DFT results

When SrZnNF (P4/nmm) is calculated with PBE (remark: doubtful), the directional harmonic mean hole mass ⟨1/m_h*⟩⁻¹ is 0.729 m_e.

When LiNaNbO6Ta (R3, #146) (1:1 superlattice) is calculated with PBEsol, the directional harmonic mean hole mass ⟨1/m_h*⟩⁻¹ is 2.611 m_e.

When F2I2PbSn (P4mm, #99) is calculated with LDA, the directional harmonic mean hole mass ⟨1/m_h*⟩⁻¹ is 0.657 m_e.

We ran PBEsol on BiLiTe2 (I41/amd, #141) (remark: doubtful: the gap is so narrow that the bands may be inverted) and found that its directional harmonic mean hole mass ⟨1/m_h*⟩⁻¹ is 0.410 m_e.

When HfO4Si (Cmmm, #65) is calculated with r²SCAN, the directional harmonic mean hole mass ⟨1/m_h*⟩⁻¹ is 1.717 m_e.

When SSeTe2Zn4 (P3m1, #156) (1:1 superlattice) is calculated with PBE, the directional harmonic mean hole mass ⟨1/m_h*⟩⁻¹ is 0.217 m_e, the Hill-averaged shear modulus G_H is 24.57 GPa, the VRH-averaged elastic modulus E is 63.54 GPa, the elastic stiffness constant C11 is 84.93 GPa, the elastic stiffness constant C12 is 36.82 GPa and the elastic stiffness constant C13 is 28.42 GPa.

We ran GLLB-SC on 4H-SZn (P63mc, #186) and found that its directional harmonic mean hole mass ⟨1/m_h*⟩⁻¹ is 0.450 m_e. As measured, SZn (phase not stated) has a hole mass of 0.58 m_e (300 K, zincblende and wurtzite not distinguished).

When S3SeW2 (P3m1, #156) is calculated with GFN1-xTB (tight binding), the directional harmonic mean hole mass ⟨1/m_h*⟩⁻¹ is 0.713 m_e.

When HfO6Pb2Zr (P4mm, #99) (2:2 superlattice) is calculated with WC, the directional harmonic mean hole mass ⟨1/m_h*⟩⁻¹ is 0.586 m_e.

When vacancy-ordered double perovskite Cl6Cs2Sn is calculated with PBEsol (remark: doubtful), the directional harmonic mean hole mass ⟨1/m_h*⟩⁻¹ is 1.676 m_e.

When C4GePb2Si (P3m1, #156) (2:2 superlattice) is calculated with PBE, the directional harmonic mean hole mass ⟨1/m_h*⟩⁻¹ is 0.156 m_e.

We ran PBE+D3(BJ) on ZrTiCl8 (P2) (1 + 1 superlattice) (remark: doubtful) and found that its directional harmonic mean hole mass ⟨1/m_h*⟩⁻¹ is 1.940 m_e.